r2SCAN gives Co2Al2Si3 (P-1) a magnetization M of 0.00 μB/atom.